Within r2SCAN, Au<sub>5</sub>La<sub>4</sub>Pt<sub>2</sub> in P2/m is found to have an ε″ (interband, 3 eV) of 11 and an ε″ (interband, 5 eV) of 7.6.
Within r²SCAN+rVV10, CIPu in C2/m is found to have a net spin moment of 0.00 μB/atom.
Within r2SCAN, Ti2MoIr in P4/mmm is found to have a small-sphere absorption in water over the 400–700 nm range of 9.7 μm²/μm³ and a small-sphere absorption in water over the 700–1350 nm range of 4.0 μm²/μm³.
ILa<sub>2</sub>Ru<sub>2</sub> in P6<sub>3</sub>/mmc was studied in r²SCAN+rVV10, where its magnetization equals 0.10 T and its spin polarisation at the Fermi level equals 4 %.
Within r²SCAN+rVV10, Ca<sub>2</sub>Cs<sub>3</sub>I<sub>9</sub>Pb in P-3m1 is found to have a computed band gap of 3.62 eV.
P<sub>12</sub>Rh<sub>19</sub>Y<sub>5</sub> in P-62m was studied in r2SCAN, where its Y 4d partial density of states at the Fermi level per eV per Y atom equals 0.66, its Rh 4d partial density of states at the Fermi level per eV per Rh atom equals 0.92 and its P 3p partial density of states at the Fermi level per eV per P atom equals 0.33.
Within r2SCAN, Al<sub>2</sub>Sc<sub>2</sub>Y in P4/mbm is found to have a K of 61.8 GPa.
Au<sub>2</sub>CNNb<sub>4</sub> in P-3m1 was studied in r2SCAN, where its N 2p orbital occupancy per atom equals 4.0 and its centroid of the occupied N 2p PDOS (E<sub>F</sub> = 0) equals -6.64 eV.
AgBa<sub>2</sub>In<sub>4</sub>Pd<sub>3</sub> in P-4m2 was studied in r2SCAN, where its volume per atom equals 25.2 Å³/atom.
Within r²SCAN+U, CrO<sub>6</sub>Sr<sub>3</sub>Y in R-3c is found to have a m<sub>n</sub>* parallel to the (001) plane of 3.2 m0 and an electron effective mass along c of 1.5 m0.
Within r²SCAN+U, CeNpO<sub>6</sub>Tl<sub>2</sub> in Fm-3m is found to have a V<sub>zz</sub>(Tl) of 0.00 ×10²¹ V/m², a V<sub>zz</sub>(O) of 2.54 ×10²¹ V/m², an electric field gradient asymmetry η at the oxygen nucleus of 0.00, a magnitude of e²qQ/h at the O site of 1.57 MHz and a highest-frequency O NQR line of 0.471 MHz.
H<sub>3</sub>Nb<sub>4</sub>S<sub>8</sub> in P-6m2 was studied in r²SCAN+rVV10, where its minimum niobium–hydrogen bond distance d<sub>min</sub> equals 1.92 Å and its minimum niobium–sulfur bond distance d<sub>min</sub> equals 2.48 Å.